First-principles data

| Crystal | Case | Theory | Result |
|---|---|---|---|
| the second intermediate in the aqueous cleavage of the Mo-O bond of MoO2(OH)-OMoO2OH (a cluster model of MoO3) by H2PO4⁻ | 3 further explicit waters, etchant at 1 mol/L, a path on which the metal first binds the new group; at this point: with the bond whole and a new group other than water on the metal | ωB97M-V/SMD//B3LYP-D4 | Wiberg bond index of the Mo–O bond to the leaving group 0.20; q_IAO(central Mo) 1.88 e; net atomic charge of the leaving O from IAO population analysis -0.83 e |
| second intermediate in the aqueous cleavage of the Mo-O bond of MoO2(OH)-OMoO2OH (a cluster model of MoO3) by acetic acid | 3 further explicit waters, etchant at 1 mol/L, a path on which the metal first binds the new group; at this point: with the bond whole and a new group other than water on the metal | ωB97M-V/SMD//B3LYP-D4 | Wiberg bond index of the Mo–O bond to the leaving group 0.92 |